formula; symmetry; case; functional; remark; result
CaNi4Al8; C2/m; neutral interstitial H, relative to the pure elements, supercell of 26 atoms; LDA; doubtful: it includes the strain energy of another functional's geometry; defect formation energy -0.09 eV
Fe3PtPdNi3; P4mm; Co-on-Pd substitution, site fraction 1/4; PET-OMat-S (machine-learned potential); -; substitution energy 0.04 eV
Ag2GeSbS4; Pmn21; N substituting for S (site 2 of 3), 1 in 16; r2SCAN; -; "a-axis length 9.653 Å; unit cell dimension b 6.248 Å; cell length c 5.971 Å; average distance from the dopant site to its 4 nearest neighbors 2.115 Å; relative change in volume per atom -0.261 %"
La2RuAgC; P4/mmm; Mg-on-Ag substitution, site fraction 1/6; r2SCAN; -; "a-axis length 5.365 Å; cell length c 3.909 Å; average distance from the dopant site to its 8 nearest neighbors 3.374 Å; relative change in volume per atom 0.511 %"